First-principles data

With binary-encounter-Bethe (BEB) theory on Hartree-Fock orbitals with an ωB97M-V threshold, we obtain for gaseous CFBr2I (name: dibromofluoroiodomethane) (remark: not checked against measurements) a Maxwellian EII rate coefficient at kT_e = 2 eV of 4.6e-16 m³/s, a Maxwellian EII rate coefficient at kT_e = 3 eV of 3.7e-15 m³/s, a Maxwellian EII rate coefficient at kT_e = 5 eV of 2.3e-14 m³/s and a Maxwellian EII rate coefficient at kT_e = 10 eV of 1.1e-13 m³/s.

With binary-encounter-Bethe (BEB) theory on Hartree-Fock orbitals with an ωB97M-V threshold, we obtain for gaseous TiH(NHMe)3 (name: hydridotris(methylamido)titanium) (remark: not checked against measurements; Hartree-Fock's electronic state may differ from DFT's) a Maxwellian EII rate coefficient at kT_e = 2 eV of 8.5e-16 m³/s, a Maxwellian EII rate coefficient at kT_e = 3 eV of 5.5e-15 m³/s, a Maxwellian EII rate coefficient at kT_e = 5 eV of 3.1e-14 m³/s and a Maxwellian EII rate coefficient at kT_e = 10 eV of 1.5e-13 m³/s.

With binary-encounter-Bethe (BEB) theory on Hartree-Fock orbitals with an ωB97M-V threshold, we obtain for gaseous CHFClI (name: chlorofluoroiodomethane) (remark: not checked against measurements) a Maxwellian EII rate coefficient at kT_e = 2 eV of 3.3e-16 m³/s, a Maxwellian EII rate coefficient at kT_e = 3 eV of 2.6e-15 m³/s, a Maxwellian EII rate coefficient at kT_e = 5 eV of 1.6e-14 m³/s and a Maxwellian EII rate coefficient at kT_e = 10 eV of 7.9e-14 m³/s.

With binary-encounter-Bethe (BEB) theory on Hartree-Fock orbitals with an ωB97M-V threshold, we obtain for gaseous GeCl3(OPh) (name: trichloro(phenoxy)germane) (remark: not checked against measurements) a Maxwellian EII rate coefficient at kT_e = 2 eV of 5.3e-16 m³/s, a Maxwellian EII rate coefficient at kT_e = 3 eV of 4.3e-15 m³/s, a Maxwellian EII rate coefficient at kT_e = 5 eV of 2.9e-14 m³/s and a Maxwellian EII rate coefficient at kT_e = 10 eV of 1.6e-13 m³/s.

Calculations on gaseous BMe2(NHtBu) (name: (tert-butylamino)dimethylborane) with binary-encounter-Bethe (BEB) theory on Hartree-Fock orbitals with an ωB97M-V threshold (remark: not checked against measurements) yield a Maxwellian EII rate coefficient at kT_e = 2 eV of 3.2e-16 m³/s, a Maxwellian EII rate coefficient at kT_e = 3 eV of 2.9e-15 m³/s, a Maxwellian EII rate coefficient at kT_e = 5 eV of 2.2e-14 m³/s and a Maxwellian EII rate coefficient at kT_e = 10 eV of 1.3e-13 m³/s.

With binary-encounter-Bethe (BEB) theory on Hartree-Fock orbitals with an ωB97M-V threshold, we obtain for gaseous CFClBr2 (name: dibromochlorofluoromethane) (remark: not checked against measurements) a Maxwellian EII rate coefficient at kT_e = 2 eV of 2.3e-16 m³/s, a Maxwellian EII rate coefficient at kT_e = 3 eV of 2.2e-15 m³/s, a Maxwellian EII rate coefficient at kT_e = 5 eV of 1.6e-14 m³/s and a Maxwellian EII rate coefficient at kT_e = 10 eV of 8.5e-14 m³/s.

Calculations on gaseous AsH2(SMe) (name: (methanethiolato)arsine) with binary-encounter-Bethe (BEB) theory on Hartree-Fock orbitals with an ωB97M-V threshold (remark: not checked against measurements) yield a Maxwellian EII rate coefficient at kT_e = 2 eV of 5e-16 m³/s, a Maxwellian EII rate coefficient at kT_e = 3 eV of 3.6e-15 m³/s, a Maxwellian EII rate coefficient at kT_e = 5 eV of 2e-14 m³/s and a Maxwellian EII rate coefficient at kT_e = 10 eV of 9.3e-14 m³/s.

Calculations on gaseous ZnEt2(py) (name: diethyl(pyridine)zinc) with binary-encounter-Bethe (BEB) theory on Hartree-Fock orbitals with an ωB97M-V threshold (remark: not checked against measurements) yield a Maxwellian EII rate coefficient at kT_e = 2 eV of 9.2e-16 m³/s, a Maxwellian EII rate coefficient at kT_e = 3 eV of 6.2e-15 m³/s, a Maxwellian EII rate coefficient at kT_e = 5 eV of 3.6e-14 m³/s and a Maxwellian EII rate coefficient at kT_e = 10 eV of 1.8e-13 m³/s.

Calculations on gaseous PtO (name: platinum monoxide) with binary-encounter-Bethe (BEB) theory on Hartree-Fock orbitals with an ωB97M-V threshold (remark: not checked against measurements; Hartree-Fock's electronic state may differ from DFT's) yield a Maxwellian EII rate coefficient at kT_e = 2 eV of 2.1e-16 m³/s, a Maxwellian EII rate coefficient at kT_e = 3 eV of 1.7e-15 m³/s, a Maxwellian EII rate coefficient at kT_e = 5 eV of 1.1e-14 m³/s and a Maxwellian EII rate coefficient at kT_e = 10 eV of 5.3e-14 m³/s.

Calculations on gaseous GeH2(C2H4) (name: (ethylene)dihydridogermanium) with binary-encounter-Bethe (BEB) theory on Hartree-Fock orbitals with an ωB97M-V threshold (remark: not checked against measurements) yield a Maxwellian EII rate coefficient at kT_e = 2 eV of 6.7e-16 m³/s, a Maxwellian EII rate coefficient at kT_e = 3 eV of 4e-15 m³/s, a Maxwellian EII rate coefficient at kT_e = 5 eV of 2e-14 m³/s and a Maxwellian EII rate coefficient at kT_e = 10 eV of 8.5e-14 m³/s.

With binary-encounter-Bethe (BEB) theory on Hartree-Fock orbitals with an ωB97M-V threshold, we obtain for gaseous Si(SiCl3)Cl2 (name: dichloro(trichlorosilyl)silicon) (remark: not checked against measurements) a Maxwellian EII rate coefficient at kT_e = 2 eV of 4e-16 m³/s, a Maxwellian EII rate coefficient at kT_e = 3 eV of 3.4e-15 m³/s, a Maxwellian EII rate coefficient at kT_e = 5 eV of 2.4e-14 m³/s and a Maxwellian EII rate coefficient at kT_e = 10 eV of 1.3e-13 m³/s.

Calculations on gaseous PN (name: phosphorus mononitride) with binary-encounter-Bethe (BEB) theory on Hartree-Fock orbitals with an ωB97M-V threshold (remark: not checked against measurements) yield a Maxwellian EII rate coefficient at kT_e = 2 eV of 8.7e-17 m³/s, a Maxwellian EII rate coefficient at kT_e = 3 eV of 8.7e-16 m³/s, a Maxwellian EII rate coefficient at kT_e = 5 eV of 6.4e-15 m³/s and a Maxwellian EII rate coefficient at kT_e = 10 eV of 3.4e-14 m³/s.